amorphous Cu50Zr50 with one Cu atom replaced by Re, mean value over the sites sampled | r2SCAN meta-GGA (remark: this method missed its lab check; a learned potential made the glass; some hops end in hardly any well; only 1 site gave a value; sites were chosen for an easy hop of the host's atom) | Q − Q_self for the vacancy hop, with Cu as the self-diffusing atom (barrier difference less binding): -0.18 eV